Calculated properties

* Bi2PtNiLa2 (No. 115): revTPSS (remark: doubtful: it includes the strain energy of another functional's geometry) LaNiBi–LaPtBi mixing energy (F-43m endmembers as reference) 11.11 meV atom⁻¹
* Bi4Pt3NiLa4 (No. 215): revTPSS (remark: doubtful: it includes the strain energy of another functional's geometry) LaNiBi–LaPtBi mixing energy (F-43m endmembers as reference) 7.977 meV atom⁻¹